Simulation summary

When LiSc4O5 (space group I4/m) is calculated with r²SCAN, the shear modulus G is 115.3 GPa and the modulus of elasticity in tension is 284 GPa. We ran r2SCAN+rVV10 on the sodium yttrium chloride NaYCl$_4$ (space group #2) and found that its volume per atom is 24.4 Å³ per atom. When NiAs-type IrSb (compare: mixture) is calculated with RPBE against the same mixture relaxed again, the RPBE energy relative to the mixture of competing phases is 98 meV per atom. We ran r²SCAN on Sr3Ta5O15 (space group P4/mbm) and found that its density ρ is 7.63 g/cm³, its decomposition energy ΔE$_d$ (compound minus competing phases) is 32 meV per atom, its E$_{coh}$ is 7.06 eV per atom and its N(E$_F$) is 0.11 per eV per atom. We ran r²SCAN on ZnSeO4 (space group I-4) and found that its volume per atom is 16.7 Å³ per atom. We ran r²SCAN on the magnesium aluminum oxide MgAl$_{10}$O$_{16}$ (space group #10) and found that its bulk elastic modulus is 214 GPa. We ran r²SCAN on Au$_3$PSe$_4$ (space group #31) and found that its ε$_∞$ (r2SCAN) is 11.68. When the calcium vanadium oxide CaV$_5$O$_7$ (space group #63) is calculated with HSE06, the volume per atom is 10.3 Å³ per atom. When the Mg$_2$SnGeN$_4$(210) surface (space group #7) is calculated with r²SCAN (remark: may be polar), the E$_{surf}$ is 1.84 J/m^2. When the silver lead fluoride AgPbF$_6$ (space group #2) is calculated with r²SCAN, the maximum magnetic moment on an individual atom is 0.59 μ_B, the magnetization is 0.00 T and the ferromagnetic stabilization energy relative to the lowest competing magnetic order is -3 meV per magnetic atom. We ran r²SCAN on β-InSe (space group P63/mmc) and found that its ε$_∞$ (r2SCAN) is 7.08. Measurements on it find an electronic permittivity of 6.7 (β, in the basal plane, 298 K, Lorentz oscillator reflectance fit). When the half-Heusler ZrPdSn(110) surface is calculated with r²SCAN, the E$_{surf}$ is 1.83 J/m^2.